CdHgSeTe (Pm), -1.6% uniaxial strain along [001]; sX-LDA; calculated band gap: 0.27 eV
Au3GaAlSb5 (R3m); r2SCAN meta-GGA (remark: without LO-TO splitting); highest zone-center phonon: 320 cm-1
RhAu (P4/mmm); r2SCAN meta-GGA; magnetic moment: 0.56 μB/atom
ordered Sc$_{0.5}$Ga$_{0.5}$N (P4/nmm); HSE06 hybrid DFT; density: 5.689 g/cm³; mean distance to the nearest neighbour: 2.056 Å; lattice constant a: 3.128 Å; lattice constant c: 8.513 Å; mean distance from the Ga site to its 6 nearest neighbours: 2.158 Å
ScInTe$_{2}$ (R-3m); PET-OMAD-S (machine-learned potential); elastic constant C44: 33.71 GPa; Poisson's ratio (Hill average): 0.228; longitudinal speed of sound in a polycrystal: 3.356 km/s; transverse speed of sound in a polycrystal: 1.993 km/s; elastic Debye temperature: 213.6 K
Sr$_{2}$CaSbBr$_{3}$ (P4/mmm); DFT (PBEsol); elastic constant C33: 82.67 GPa; elastic constant C44: 12.11 GPa; Poisson's ratio (Hill average): 0.245; longitudinal speed of sound in a polycrystal: 3.724 km/s; transverse speed of sound in a polycrystal: 2.163 km/s; elastic Debye temperature: 218.6 K
Ir$_{4}$Ni (R-3m); r2SCAN meta-GGA; volume: 13.6 Å³/atom
SrMn2Bi2 (P-3m1); HISS (remark: not the ground state); lowest optical phonon at the zone centre (negative if imaginary): 50.23 cm⁻¹
ordered Sn$_{0.9}$Si$_{0.1}$ (R3m); r2SCAN meta-GGA; volume: 33.7 Å³/atom
Ti$_{4}$NbV$_{3}$Si$_{4}$ (I-42m); BEEF-vdW; volume: 15.0 Å³/atom
Mg$_{2}$ZrGeN$_{4}$ (Pmn2$_{1}$); r2SCAN meta-GGA; volume: 12.9 Å³/atom
TiSe (P63/mmc), -0.5% uniaxial strain along [0001]; PBEsol+DMFT; calculated band gap: 0.00 eV